- MgTaN2 (space group R-3m): PET-MAD-S 1.6 (machine-learned potential) lowest optical phonon at the zone centre (negative if imaginary) 205.0 cm⁻¹